DFT results

With MS2, we obtain for h-BN in P6₃/mmc (-1.5% biaxial strain parallel to (0001)) (remark: doubtful) a harmonic mean of the directional hole effective masses of 0.978 m0.